DFT results

orthorhombic Si₃Se₂S₄ [Fdd2, no. 43] was studied in r2SCAN+rVV10, where its heat of formation equals -0.6 eV per atom.
cubic iron cobalt silicide (FeCo₃Si₈) [Pm3̄m, no. 221] was studied in DFT-r2SCAN, where its heat of formation equals -0.3 eV per atom.
Within DFT-r2SCAN, monoclinic strontium calcium aluminum oxide (SrCa₃Al₁₆O₂₈) [P2, no. 3] is found to have a heat of formation of -3.3 eV per atom.
Within DFT-r2SCAN, cubic ScMo₂O₆N [Pa3̄, no. 205] is found to have a heat of formation of -2.3 eV per atom.
Within r2SCAN+rVV10, orthorhombic mercury zinc selenide (HgZn₂Se₃) [Imm2, no. 44] is found to have a heat of formation of -0.6 eV per atom.
Within DFT-r2SCAN, monoclinic Tl₆Ti₂O₆S [C2/m, no. 12] is found to have a heat of formation of -1.7 eV per atom.
Within r2SCAN+rVV10, CaSnGe2Se4 [P-4m2] is found to have a heat of formation of -0.8 eV per atom.
Within DFT-HSE06, cubic lithium yttrium tungsten oxide (Li₃Y₃W₂O₁₂) [Ia3̄d, no. 230] is found to have a heat of formation of -2.8 eV per atom.